Calculations on In₃Al₂As₂Sb₃ (Cm) (-1% biaxial strain in the (001) plane) with HSE06 hybrid DFT yield an a of 14.40 Å, a unit cell dimension b of 4.341 Å, a unit-cell edge length c of 10.78 Å, a density ρ of 5.141 g cm⁻³, a mean NN distance of 2.596 Å and a shortest center-to-vertex distance in the As coordination polyhedron of 2.468 Å.
With DFT (PBEsol), we obtain for cuprous oxide (Imma) (+1% biaxial strain in the (010) plane, other dimensions held) a density of states within about 0.2 eV of the Fermi energy of 0.148 states/eV per atom, an energy relative to the unstrained structure of 0.463 meV per atom and an avg. in-plane stress (+ = tension) of 0.930 GPa.
Calculations on Pt₅ZnAl₂ (Cmmm) with AM05 (remark: doubtful: it includes the strain energy of another functional's geometry) yield a formation energy from the elements of -0.8 eV/atom.
With DFT (PBEsol), we obtain for Pt2PdFe9 (P4/mmm) (-1.5% uniaxial strain along [001]) an a of 3.701 Å, a unit-cell edge length c of 10.86 Å, a density ρ of 11.16 g cm⁻³, a mean NN distance of 2.584 Å, a shortest center-to-vertex distance in the Fe coordination polyhedron of 2.582 Å and a first-shell Fe bond distance (max.) of 2.617 Å.
With DFT (PBEsol), we obtain for Cr₂Ni₂C (R3̄m) a density of states within about 0.2 eV of the Fermi energy of 1.335 states/eV per atom.
Calculations on TiIr (Pmma) with SCAN (remark: doubtful) yield an imaginary part of the refractive index at 589 nm of 3.038.
Calculations on AuPTe (Cm) (-1.2% uniaxial strain along [010]) with DFT (PBEsol) yield a volume per atom of 22 Å³/atom.
Calculations on Zr4MnPdP2 (Pm) with PET-OMat-S (machine-learned potential) yield a lowest ω_opt(Γ) (< 0 if imaginary) of 101.0 cm⁻¹.